Task: estimate the transition-state theory with Eckart tunneling on r2SCAN-D4//ωB97X-D3(BJ) result for the gas-phase insertion pathway from SiF$_4$ + SiCl$_2$ to SiCl$_2$FSiF$_3$ (remark: the same calculation in ωB97M-V missed its lab check on rates; may be far slower at low pressure).
Answer: log10 k at 100 °C (high-pressure limit, k in cm³ molecule⁻¹ s⁻¹) -22.1, log10 k at 200 °C (high-pressure limit, k in cm³ molecule⁻¹ s⁻¹) -20.4, log10 k at 300 °C (high-pressure limit, k in cm³ molecule⁻¹ s⁻¹) -19.3 and log10 k at 400 °C (high-pressure limit, k in cm³ molecule⁻¹ s⁻¹) -18.4

Q: What does transition-state theory with Eckart tunneling on ωB97M-V//ωB97X-D3(BJ) give for the gas-phase reaction ScCl$_3$ + N$_2$H$_4$ → Sc(NH$_2$NH)Cl$_2$ + HCl (remark: this method missed its lab check on rates; overstated, as the saddle lies below the reactants; the pair may be trapped as a complex)?
A: The log10 k at 100 °C (high-pressure limit, k in cm³ molecule⁻¹ s⁻¹) is -12.7, the log10 k at 200 °C (high-pressure limit, k in cm³ molecule⁻¹ s⁻¹) is -12.4, the log10 k at 300 °C (high-pressure limit, k in cm³ molecule⁻¹ s⁻¹) is -12.4 and the log10 k at 400 °C (high-pressure limit, k in cm³ molecule⁻¹ s⁻¹) is -12.5.

Q: What does transition-state theory with Eckart tunneling on r2SCAN-D4//ωB97X-D3(BJ) give for the vapor-phase conversion of Rh(acac)(CO) into RhH(CH$_3$O)(acac)(CO) by oxidative addition of CH$_3$OH (acac: acetylacetonate) (remark: the same calculation in ωB97M-V missed its lab check on rates; may be far slower at low pressure)?
A: The log10 k at 100 °C (high-pressure limit, k in cm³ molecule⁻¹ s⁻¹) is -11.9, the log10 k at 200 °C (high-pressure limit, k in cm³ molecule⁻¹ s⁻¹) is -12.5, the log10 k at 300 °C (high-pressure limit, k in cm³ molecule⁻¹ s⁻¹) is -12.8 and the log10 k at 400 °C (high-pressure limit, k in cm³ molecule⁻¹ s⁻¹) is -13.1.

Q: What does transition-state theory with Eckart tunneling on ωB97M-V//ωB97X-D3(BJ) give for the gas-phase ligand exchange Ru(EtCp)(dmpd) + AlH3 → RuH(dmpd) + AlH2(EtCp) (dmpd: 2,4-dimethylpentadienyl) (remark: not checked against measurements; in ωB97M-V at 300 °C it's limited by the products' separation, so only an upper bound; one step's saddle wasn't found in DFT)?
A: The log10 k at 100 °C (high-pressure limit, k in cm³ molecule⁻¹ s⁻¹) is -37.1, the log10 k at 200 °C (high-pressure limit, k in cm³ molecule⁻¹ s⁻¹) is -30.5, the log10 k at 300 °C (high-pressure limit, k in cm³ molecule⁻¹ s⁻¹) is -26.3 and the log10 k at 400 °C (high-pressure limit, k in cm³ molecule⁻¹ s⁻¹) is -23.3.